Formula; System; Method; Remark; Minimum Co-Co interatomic distance in the cluster [angstrom]; Minimum distance to surface N atoms [angstrom]; Total Bader charge of the cluster [e]; net Hirshfeld spin moment of the cluster [μ_B]; Energy to detach the cluster from the support with its shape held frozen (positive if bound) [eV]
Co_5/β-Si3N4(10-10), NH2 density 4.5 nm⁻², NH density 4.5 nm⁻²; most stable three-dimensional or standing geometry; r²SCAN+rVV10; the program warned about an electronic state; 2.25; 2.06; 0.04; 10.7; 3.67